Relaxed structures from a DFT study of an ordered monolayer of the carboxylic acid C19H38O2 (R-COOH → RCOO* + ½ H2, R = octadecyl) on bare Re(0001)

They can include metastable forms, forms that only their symmetry keeps from distorting, and reference structures, such as a clean host or a free molecule. Many lattices were held, and may come from another functional. Learned potentials proposed many of the starting structures, and made any amorphous part.

A slab (19 C, 37 H, 2 O and 16 Re atoms), relaxed in rev-vdW-DF2 with the first 8 atoms held:
74
Lattice="-2.7515 -4.7658 0 4.1273 -2.3829 0 0 0 54" pbc="T T F"
Re 1.376 -5.56 1
Re 0 -3.177 1
Re 2.751 -3.177 1
Re 1.376 -0.794 1
Re -1.376 -3.971 3.226
Re 1.376 -3.971 3.226
Re 0 -1.589 3.226
Re 2.752 -1.589 3.226
Re -0.003 -3.175 5.519
Re 2.724 -3.162 5.513
Re 1.374 -0.793 5.521
Re 1.345 -5.541 5.554
Re -1.381 -3.969 7.576
Re 0.004 -1.593 7.59
Re 1.379 -3.969 7.721
Re 2.752 -1.59 7.715
O 0.285 -6.241 9.823
O 1.507 -4.335 9.838
C 1.044 -5.389 10.402
H 0.372 -0.649 11.402
C 1.495 -5.692 11.812
H -1.572 -3.005 11.873
H 2.992 -2.643 12.228
C 4.069 -2.396 12.199
H 0.954 -5.026 12.513
H 0.682 -2.476 13.125
H -1.06 -4.926 13.463
C 0.604 -0.354 13.533
C 0.375 -1.806 13.955
H -0.709 -1.977 14.101
H -2.521 -4.444 14.328
H 1.092 -4.332 14.869
H 2.215 -2.07 15.062
C 1.128 -2.197 15.226
C 0.846 -3.627 15.688
H -0.24 -3.747 15.873
H 0.863 -1.492 16.04
H 1.548 -6.161 16.6
H 2.709 -3.92 16.752
C 1.622 -4.025 16.943
C 1.324 -5.447 17.417
H 0.239 -5.55 17.615
H 1.391 -3.31 17.758
H 0.648 -0.838 18.324
H -0.933 -3.369 18.465
C 2.109 -5.85 18.665
C -2.321 -4.888 19.142
H 3.473 -2.603 19.344
H 1.889 -5.134 19.482
H 1.145 -2.661 20.045
H -0.447 -5.188 20.183
C -1.532 -5.29 20.386
C 0.924 -1.947 20.863
H -0.16 -2.05 21.065
H -1.752 -4.576 21.205
H 1.645 -4.483 21.775
H 2.799 -2.241 21.904
C 1.715 -2.345 22.108
C 1.421 -3.766 22.59
H 0.337 -3.869 22.791
H 1.495 -1.628 22.924
H -1.985 -3.915 23.518
H -0.832 -1.673 23.633
C 2.211 -4.157 23.838
C 1.915 -5.575 24.327
H 0.83 -5.677 24.524
H 1.992 -3.437 24.651
H 1.209 -0.975 25.279
H -0.349 -3.491 25.382
C -1.433 -3.582 25.584
C -1.754 -4.997 26.066
H -0.07 -0.328 26.327
H 2.474 -5.238 26.388
H -1.163 -5.27 26.954
